Computed values

Task: estimate the PBEsol ΔSCF on r2SCAN+rVV10 geometries result for a C atom (in C5H9O2; bonded to 3 H and C; one of 2 alike) of reacted acetylacetone (enol) (turned into C5H9O2 (with H from the slab, on Si)) on Si(100)-(2×1), with one H on each dimer atom (coverage 0.85 per nm²) (remark: not checked against measurements; other products may be lower).
Answer: C 1s XPS chemical shift vs. C bonded to 3 H and one C (1.50 Å bond to its heavy neighbor) in gaseous acetylacetone -1.67 eV

Q: What does HSE06 ΔSCF on r2SCAN+rVV10 geometries give for a C atom (in C2H6N; bonded to 3 H and N; one of 2 alike) of the adsorbed product of the step Hf(NMe2)4 → Hf(NMe2)3* + NMe2* on pristine (110) facet of rutile-type TiO2 (coverage = 0.87/nm2) (remark: not checked against measurements; the product may have lower forms)?
A: The C 1s core-electron binding energy shift (ΔCEBE) relative to C coordinated by 3 H and one N in the free TDMAH molecule is 0.25 eV.

Q: What does RPBE ΔSCF on r2SCAN+rVV10 geometries give for a C atom (in C4H10NSi; bonded to 2 H, N and C; one of 2 alike) of reacted SiH3(NEt2) (split into C4H10NSi (on Ir) and 3 × H (on Ir)) on adsorbate-free Ir (111) facet (coverage = 0.98/nm2) (remark: not checked against measurements; other products may be lower; the hole is probably overscreened in this small cell; a charge-transfer final state, so the main line may lie higher)?
A: The core-level C 1s binding-energy shift (relative to C bonded to 2 H, N and C in gaseous SiH3(NEt2), after adding the adsorbate-free surface's work function) is -0.30 eV.

Q: What does HSE06 ΔSCF on r2SCAN+rVV10 geometries give for a C atom (bonded to 3 H and C; 2.2 Å above the adsorbate-free surface's top heavy atom) of intact adsorbed iPrOH on dried non-crystalline SiO2 with strained, surface-exposed Si and free OH at an areal density of 1.4 nm⁻² (coverage = 0.69/nm2) (remark: not checked against measurements; one small patch, and a learned potential made the glass; the surface is metastable, as it has a lower form; at best metastable, as a reacted form is lower)?
A: The core-level C 1s binding-energy shift (relative to C bonded to 3 H and C in gaseous iPrOH) is 1.26 eV.

Task: estimate the HSE06 ΔSCF on r2SCAN+rVV10 geometries result for a C atom (bonded to 3 H and N; one of 2 alike) of intact adsorbed SiMe3(NMe2) on clean MgO(100) (coverage = 0.71/nm2) (remark: not checked against measurements).
Answer: C 1s binding energy shift vs. C bound to 3 H and N in gas-phase DMATMS -0.57 eV

Task: estimate the RPBE ΔSCF on r2SCAN+rVV10 geometries result for a C atom (in CH3AlCl; bonded to 3 H and Al) of reacted AlMeCl2 (split into CH3AlCl (on Ru) and Cl (on Al and Ru)) on clean RuAl(110) (coverage = 1.00/nm2) (remark: not checked against measurements; other products may be lower).
Answer: core-level C 1s binding-energy shift (relative to C bonded to 3 H and Al in gaseous AlMeCl2, after adding the adsorbate-free surface's work function) -2.57 eV

Q: What does PBEsol ΔSCF on r2SCAN+rVV10 geometries give for a C atom (bonded to 3 H and O) of intact adsorbed SiMe3(OMe) on clean α-Al2O3(0001) surface (coverage = 0.73/nm2) (remark: not checked against measurements; at best metastable, as a reacted form is lower)?
A: The core-level C 1s binding-energy shift (relative to C bonded to 3 H and O in gaseous SiMe3(OMe)) is 0.02 eV.

Task: estimate the PBEsol ΔSCF on r2SCAN+rVV10 geometries result for a C atom (bonded to 3 H and C; one of 3 alike) of intact adsorbed AlEt3 on Si3N4(0001) (β phase, NH2: 6.0 nm⁻², NH: 6.0 nm⁻²) (coverage = 0.67/nm2) (remark: not checked against measurements).
Answer: C 1s binding energy shift relative to C bonded to 3 H and C in gas-phase AlEt3 -2.08 eV

Task: estimate the r2SCAN ΔSCF on r2SCAN+rVV10 geometries result for a C atom (bonded to 3 H and C; C-C 1.53 Å; one of 3 alike) of intact adsorbed SiH3(NiPr2) on InGaZnO4 (amorphous, bare surface) (coverage = 0.86/nm2) (remark: not checked against measurements; one small patch, and a learned potential made the glass; partly dissociated, with a bond stretched by over 18%; at best metastable, as a reacted form is lower; a bond of the surface opens).
Answer: C 1s binding energy shift relative to C bonded to 3 H and C in gas-phase SiH3(NiPr2) 0.73 eV, initial-state C 1s binding energy shift with respect to C bound to 3 H and another C in gaseous SiH3(NiPr2) 1.58 eV and C 1s BE shift due to final-state effects (ref. C bound to 3 H and C in SiH3(NiPr2) vapour) -0.85 eV

Q: What does PBEsol ΔSCF on r2SCAN+rVV10 geometries give for a C atom (bonded to 2 H, N and C) of intact adsorbed BuNH2 on adsorbate-free Mo (110) facet (coverage = 0.89/nm2) (remark: not checked against measurements)?
A: The core-level C 1s binding-energy shift (relative to C bonded to 2 H, N and C in gaseous BuNH2, after adding the adsorbate-free surface's work function) is -0.58 eV.

Task: estimate the r2SCAN ΔSCF on r2SCAN+rVV10 geometries result for a C atom (bonded to 3 H and C) of intact adsorbed EtCOOH on (-111)-oriented monoclinic HfO2 after surface hydroxylation (2.3 × 10¹⁴ terminal and 2.3 × 10¹⁴ bridging OH groups/cm²) (coverage = 0.76/nm2) (remark: not checked against measurements; at best metastable, as a reacted form is lower).
Answer: core-level C 1s binding-energy shift (relative to C bonded to 3 H and C in gaseous EtCOOH) -0.56 eV, initial-state part of the C 1s shift (relative to C bonded to 3 H and C in gaseous EtCOOH) 0.64 eV and final-state (screening) part of the C 1s shift (relative to C bonded to 3 H and C in gaseous EtCOOH) -1.20 eV

Q: What does PBEsol ΔSCF on r2SCAN+rVV10 geometries give for a C atom (bonded to H, N and 2 C; C-N 1.48 Å, C-C 1.52 to 1.53 Å) of intact adsorbed SiH3(NiPr2) on adsorbate-free Ru (0001) facet (coverage = 0.99/nm2) (remark: not checked against measurements; at best metastable, as a reacted form is lower)?
A: The core-level C 1s binding-energy shift (relative to C bonded to H, N and 2 C in gaseous SiH3(NiPr2), after adding the adsorbate-free surface's work function) is -0.95 eV.

Q: What does r2SCAN ΔSCF on r2SCAN+rVV10 geometries give for a C atom (bonded to H and 2 N) of intact adsorbed imidazole on adsorbate-free Cu (111) facet (coverage = 1.14/nm2) (remark: not checked against measurements)?
A: The core-level C 1s binding-energy shift (relative to C bonded to H and 2 N in gaseous imidazole, after adding the adsorbate-free surface's work function) is -0.59 eV, the initial-state part of the C 1s shift (relative to C bonded to H and 2 N in gaseous imidazole, after adding the adsorbate-free surface's work function) is 2.18 eV and the final-state (screening) part of the C 1s shift (relative to C bonded to H and 2 N in gaseous imidazole, after adding the adsorbate-free surface's work function) is -2.77 eV.

Task: estimate the PBEsol ΔSCF on r2SCAN+rVV10 geometries result for a C atom (in C9H24HfN3; bonded to 3 H and N; one of 3 alike) of the adsorbed product of the step Ge-H* + Hf(NEtMe)4 → Ge-Hf(NEtMe)3* + HNEtMe on 2×1-reconstructed Ge(100) slab with both atoms of every dimer singly H-terminated (coverage = 0.78/nm2) (remark: not checked against measurements; the product may have lower forms).
Answer: C 1s CLS (reference: C bound to 3 H and 1 N in gas-phase TEMAHf) -0.64 eV

Q: What does HSE06 ΔSCF on r2SCAN+rVV10 geometries give for a C atom (in C5H9N2, which has no bond to the surface; bonded to H and 2 N) of reacted 1,3-dimethylimidazol-2-ylidene (turned into C5H9N2 (with H from the slab, with no bond to the surface)) on (0001)-oriented 4H-SiC with a single OH attached to every outermost silicon atom (coverage = 1.02/nm2) (remark: not checked against measurements; an idealized termination; other products may be lower)?
A: The core-level C 1s binding-energy shift (relative to C bonded to 2 N in gaseous IMe) is 2.54 eV.

Q: What does r2SCAN ΔSCF on r2SCAN+rVV10 geometries give for a C atom (in C3H9Si; bonded to 3 H and Si; one of 3 alike) of the adsorbed product of the step O-H* + SiMe3(NMe2) → O-SiMe3* + HNMe2 on AlN(10-10) with one OH on each surface Al atom and one H on each surface N atom (coverage = 1.08/nm2) (remark: not checked against measurements; the surface is metastable, as it has a lower form; the product may have lower forms)?
A: The C 1s binding energy shift vs. C bound to 3 H and Si in gas-phase DMATMS is -0.91 eV, the C 1s core-electron binding-energy shift excluding final-state relaxation, relative to C coordinated by 3 H and Si in gas-phase SiMe₃(NMe₂) is 0.01 eV and the C 1s final-state shift relative to C bonded to 3 H and Si in gas-phase DMATMS is -0.92 eV.